Compound & Symmetry & Case & Functional & Remark & Mean density of states in a window of roughly ±0.2 eV centred on E$_{F}$ [states/eV per atom] & Spin polarization near the Fermi level [%] & Strain energy [meV/atom] \\
\hline
MnGe$_{4}$Se$_{2}$Te$_{3}$ & I4mm & uniaxial strain ε = -1% along [001] & PBE & doubtful & 0.078 & 30.68 & 0.652 \\